Calculated properties

Calculations on ZnAgRhY (space group F-43m) with DFT-PBEsol yield a density of electronic states g(E) within roughly 0.2 eV on either side of the Fermi level of 0.574 states/eV per atom, an average band velocity magnitude at EF of 5.544 10⁵ m/s, an elastic tensor component C11 of 111.7 GPa, an elastic tensor component C12 of 113.7 GPa and an elastic tensor component C44 of 11.17 GPa.

Calculations on Bi3Ga4As (space group R3m) with rev-vdW-DF2 yield a density of electronic states g(E) within roughly 0.2 eV on either side of the Fermi level of 0.110 states/eV per atom.

Calculations on ordered PbSi1.5Ge2.5 (space group R3m) with SCAN+rVV10 yield a density of electronic states g(E) within roughly 0.2 eV on either side of the Fermi level of 0.121 states/eV per atom.

Calculations on ordered VS1.5Te0.5 (space group P3m1) (on the lattice of Ge2S3Te) with r2SCAN+rVV10 yield a density of electronic states g(E) within roughly 0.2 eV on either side of the Fermi level of 0.552 states/eV per atom, a degree of spin polarisation around EF of 85.06 % and a maximum atom-resolved spin moment of 1.402 Bohr magnetons.

With DFT-HSE06, we obtain for Co2GaGe2 (space group P-3m1) a density of electronic states g(E) within roughly 0.2 eV on either side of the Fermi level of 0.229 states/eV per atom, a Voigt–Reuss–Hill shear modulus of 61.50 GPa, a Young's modulus (Voigt–Reuss–Hill average) of 163.3 GPa, an elastic tensor component C11 of 213.2 GPa, an elastic tensor component C12 of 97.69 GPa and an elastic tensor component C13 of 116.6 GPa.

Calculations on LuNi2Si2 (space group I4/mmm) (+2% uniaxial strain along [100]) with DFT-HSE06 yield a density of electronic states g(E) within roughly 0.2 eV on either side of the Fermi level of 0.387 states/eV per atom, an E(ε) − E(0) of 3.302 meV/atom and a uniaxial normal stress (compression negative) of 3.796 GPa.

Calculations on Al3W (space group Pm-3m) (on the lattice of TiAl3) with HISS+SOC (remark: doubtful: the k-mesh, or the interpolation on it, may be too coarse) yield a density of electronic states g(E) within roughly 0.2 eV on either side of the Fermi level of 0.683 states/eV per atom and an average band velocity magnitude at EF of 3.900 10⁵ m/s.

Calculations on AlCuZr2 (space group I4/mmm) with SCAN yield a density of electronic states g(E) within roughly 0.2 eV on either side of the Fermi level of 0.650 states/eV per atom and an average band velocity magnitude at EF of 3.680 10⁵ m/s.